Computed values

rock-salt HfN (100) [Fm-3m]; r2SCAN meta-GGA; meta-GGA (r2SCAN) adsorption energy for *Cl: -2.834 eV
Zr4SiC3 [P63/mmc], (0001) surface, slab: large; r2SCAN meta-GGA; meta-GGA (r2SCAN) adsorption energy for *Cl: -3.51 eV
AlTi4N3 [P63/mmc], (10-10) surface; r2SCAN meta-GGA; meta-GGA (r2SCAN) adsorption energy for *Cl: -2.237 eV
pyrite IrO2 (111), slab: large; r2SCAN meta-GGA; meta-GGA (r2SCAN) adsorption energy for *Cl: -0.36 eV
TiAl2Si (112) [I4/mmm]; r2SCAN meta-GGA; meta-GGA (r2SCAN) adsorption energy for *Cl: -1.319 eV
TiCuSn [P63mc], (10-12) surface; r2SCAN meta-GGA; meta-GGA (r2SCAN) adsorption energy for *Cl: -2.349 eV
MnCoAl5 (001) [Cmcm], slab: large; r2SCAN meta-GGA; meta-GGA (r2SCAN) adsorption energy for *Cl: -2.195 eV